Computed values

- La8Cu2Zn (C2/m): DFT-r2SCAN bulk modulus K 34 GPa
- Li2Sr6Cr2ON8 (P-1): DFT-r2SCAN bulk modulus K 82 GPa
- ferroelectric BaAl2O4: DFT-r2SCAN bulk modulus K 92 GPa
- C11H9F2NO3 (P21): r2SCAN+rVV10 bulk modulus K 14 GPa
- W2Cu3Ga8 (I-43d): DFT-r2SCAN bulk modulus K 124 GPa
- AuSbTe (P21/c): r2SCAN+rVV10 bulk modulus K 32 GPa
- RbNb(AsO4)2 (C2/m): DFT-r2SCAN bulk modulus K 29 GPa
- V12CrGa3 (Pmmm): DFT-r2SCAN bulk modulus K 172 GPa
- C9H11NO5 (P21): r2SCAN+rVV10 bulk modulus K 15 GPa
- Sn2IF3 (Cmcm): DFT-r2SCAN bulk modulus K 19 GPa
- SrScF5 (Immm): DFT-r2SCAN bulk modulus K 68 GPa
- Sc2Hf2Sn2N (I4/mmm): DFT-r2SCAN bulk modulus K 107 GPa
- MnSbS2Br (C2/m): r2SCAN+rVV10 bulk modulus K 42 GPa
- LaCu2Al (P63/mmc): DFT-r2SCAN bulk modulus K 78 GPa
- Ba3Ni2Sb4 (C2/m): r2SCAN+rVV10 bulk modulus K 35 GPa
- Zr2TiZnN (P4/mmm): DFT-r2SCAN bulk modulus K 153 GPa
- Sr4Fe6O13 (Iba2): r2SCAN+U bulk modulus K 126 GPa
- Ba4Pd3Ge (Pmm2): DFT-r2SCAN bulk modulus K 30 GPa
- Ba3As2P (P-62m): r2SCAN+rVV10 bulk modulus K 39 GPa
- Zr3Au2Al (Fd-3m): DFT-r2SCAN bulk modulus K 132 GPa
- ordered ScIn0.75Ga0.25 (P4/mmm): DFT-r2SCAN bulk modulus K 74 GPa
- Ca2Mg12Ga7 (P-3): DFT-r2SCAN bulk modulus K 45 GPa
- SrVNiAs2 (I-4m2): DFT-r2SCAN bulk modulus K 70 GPa
- YbSn3 (Pm-3m): DFT-r2SCAN bulk modulus K 55 GPa